First-principles data

formula	space group	system	theory	magnetic moment per atom [μB per atom]
GeTiSe3	No. 148	at a pressure of 1.5 GPa	r²SCAN+D3(BJ)	0.09
NbFeIrNi	Pmmm	-4.5% biaxial strain in the (001) plane	DFT-LDA	0.24
Cr4WMn	No. 51	-	r2SCAN meta-GGA	0.55
PtNi5Ir4	No. 38	-	r2SCAN meta-GGA	0.23
In2Co2Ir2FeMn	No. 115	P-4m2 site ordering, fraction of unlike pairs = 67%	r2SCAN meta-GGA	1.23
CrHf3N4	No. 166	-	SCAN+rVV10	0.25
Pd5VTe	No. 123	uniaxial strain ε = -0.75% along [001]	DFT (PBEsol)	0.00
ZnCoSr2O2Se2	No. 156	-	r2SCAN meta-GGA	0.38